DFT results

- Y2AlGe2 (space group Immm): a learned potential, on slabs that it relaxed and DFT didn't area-weighted surface energy of the Wulff shape (MLIP-relaxed slabs, no DFT relaxation) 1.30 J/m², area fraction of the dominant facet family in the Wulff shape (MLIP-relaxed slabs, no DFT relaxation) 32 %, equilibrium crystal shape (ECS) flatness (slabs relaxed by ML potential, not DFT) 1.14, equilibrium crystal shape (ECS) elongation from MLFF-relaxed slabs without DFT relaxation 1.19, ECS sphericity from MLFF-relaxed slabs without DFT relaxation 0.95
- OsCl4 (space group Cmmm): r2SCAN theoretical band gap Eg 1.01 eV
- CaYNi4 (space group F-43m): r2SCAN highest magnetic moment on any atom 0.11 μB, volume magnetization μ0M 0.04 T, absolute value of the spin polarization at EF 28 %
- NaBe2(BO3)F2 (space group P321): HSE06 theoretical band gap Eg 7.21 eV
- Ca2FeN2 (space group Ibam): r2SCAN crystallographic density Dx 3.89 g/cm3, signed distance to the hull of all other phases (positive above) 279 meV per atom, energy of cohesion 4.30 eV per atom
- Li2MnCl4 (space group Imma): r2SCAN+U crystallographic density Dx 2.43 g/cm3, signed distance to the hull of all other phases (positive above) -5 meV per atom
- Th2Zn17-type Gd2Fe17: PBE highest magnetic moment on any atom 7.19 μB, volume magnetization μ0M 1.10 T, absolute value of the spin polarization at EF 10 %, magnetic energy difference ΔE = E_other − EFM (lowest-energy other order) -31 meV per magnetic atom; vs experimental value: saturation magnetisation = 1.02 T (Th2Zn17 type, 4.2 K)
- CdMnO2 (space group C2/m): r2SCAN+U theoretical band gap Eg 0.39 eV